Computed values

Compound; Space group; Case; Theory; Remark; Result
(0001)-oriented wurtzite AlN between shorted (111)-oriented platinum electrodes; -; 8 cation planes thick, fcc Pt strained to fit the film, single domain, with 1/3 F added for each outermost cation at its top interface, polarized toward the top interface; r2SCAN+rVV10; "not checked against measurements; an electrode reconstructed"; out-of-plane polarization in the film's middle as a share of the bulk's 99 %
MgZnO2 in space group Pmc2₁ with 1.56% Cl substitution on the O sublattice, 6.6×10²⁰ cm⁻³; -; ordered alloy, periodic array of neutral dopants, site beside 2 Mg and 2 Zn, at the undoped r2SCAN lattice, site symmetry m, no spin-orbit coupling; TASK on r2SCAN geometries; "not checked against measurements; another form is close in energy, and other methods may prefer it"; "shift on doping of the lowest level into which the valence band edge splits -0.050 eV; spectral weight of the lowest level into which the valence band edge splits 33 %; shift on doping of the second-lowest level into which the valence band edge splits 0.024 eV; spectral weight of the second-lowest level into which the valence band edge splits 58 %"
NH2/NH-terminated β-Si3N4(0001) (6.0 NH2 nm⁻², 6.0 NH nm⁻²); -; band of the N-H stretch of hydrogen-bonded NH2 bonded to Hf and Si (one mode per cell) at the reacting site before the step N-HfCl(NH2)2* + NH3 → N-Hf(NH2)3* + HCl (earlier: HfCl4 binds at N-H and loses Cl as HCl, then NH3 replaces the grafted group's Cl with NH2, releasing HCl (twice)), in-plane cell area of 1.5 nm²; r2SCAN+rVV10; such values missed their lab check in r2SCAN+rVV10; "harmonic wavenumber 3172 cm-1; harmonic wavenumber with D in place of H 2307 cm-1"
wurtzite gallium nitride; -; complex formed by a gallium vacancy and a boron-for-gallium substitution, charge 0, C1 symmetry, local vibrational mode: the highest of 6; RPBE at r2SCAN's lattice; the ground state's spin is unsure; harmonic wavenumber 813 cm-1
one oxygen atom introduced into the amorphous Ni60Nb40 structure; -; in one cell, at the highest saddle of the easiest endless path, with nearby atoms Ni 1.89, Nb 2.02, Nb 2.03, Ni 2.17, Nb 2.29, Nb 2.57 Å away, without zero-point energy; RPBE on rescaled r2SCAN geometries; "not checked against measurements; an unconverged hop may be higher; for H in metallic glasses such barriers are mostly above the measured ones; a learned potential made the glass"; activation energy of permeation (per atom, from triplet O2 gas) -1.46 eV
Pt(CH2CHCH2)* → Pt* + CH2CHCH2* on the Pt(111) surface; -; -; r2SCAN+rVV10//rev-vdW-DF2; this method puts whole depositions too far uphill; reaction energy (each species adsorbed separately) 0.28 eV
gallium arsenide; #216; ordered substitutional alloy with Sb occupying 1/4 of the As sites, charge-neutral Ga4As3Sb cell with P-43m symmetry, sheared on the (111) plane in the [11-2] direction, remaining stresses relaxed to zero; HSE06 on r2SCAN geometries; on a coarse k-mesh that may miss the band edges; band gap (from the highest filled to the lowest empty level, so zero if the guest adds carriers, at r2SCAN's highest stress) 0.00 eV
P-doped ZnO (P63mc, 2.78% of Zn sites substituted, 1.2×10²¹ cm⁻³); -; neutral dopants in periodic images, cell of undoped host at r2SCAN, Cs, no SOC; HSE06 on r2SCAN geometries; "not checked against measurements; another form is close in energy, and other methods may prefer it"; "shift on doping of the lowest level into which the valence band edge splits -0.221 eV; spectral weight of the lowest level into which the valence band edge splits 8 %; shift on doping of the second-lowest level into which the valence band edge splits -0.037 eV; spectral weight of the second-lowest level into which the valence band edge splits 35 %; shift on doping of the third-lowest level into which the valence band edge splits 0.065 eV; spectral weight of the third-lowest level into which the valence band edge splits 30 %"
F diffusion along the coincidence interface of Rh(111) with N-terminated WC-type TaN(0001); -; 16:13 coincidence cell, rotation angle 13.9°, TaN strained by 1.5% and 1.5%; DFT (r2SCAN); "this method missed its lab check; an idealized interface"; "activation energy including any defect formation (along [-101]) 1.98 eV; activation energy including any defect formation (along [1-21]) 1.98 eV"
zinc-blende ZnS; F-43m; Ge on Zn's site, net spin 0 μB at charge +2 and 1 μB at charge +1; hybrid DFT (HSE06); -; "mass-weighted displacement ΔQ between the charge states (+2/+1) 2.38 amu^½ Å; largest displacement of an atom between the charge states (+2/+1) 0.16 Å"
gas-phase protolysis Ti(N(CH3)2)3Cp + CH3OH → Ti(N(CH3)2)3(CH3O) + CpH; -; -; ωB97M-V//ωB97X-D3(BJ); "this method missed its lab check on activation energies; part of the path wasn't followed, so the barrier may be higher"; activation enthalpy at 298 K (from separated reactants, singlet path) 64.9 kJ/mol
O vacancy near an interface of the HfO2/SiO2/Si(001) stack; -; 4.6 Å into the amorphous HfO2 from interface 3, the second SiO2/HfO2 interface, bonded to 3 hafnium atoms; HISS; "one site in one model; includes a wider rearrangement of the stack; not converged with the cell's size; a lower structure may be missing; the same calculation in HSE06 missed its lab check"; transition level above valence band of Si (+2/0) 0.93 eV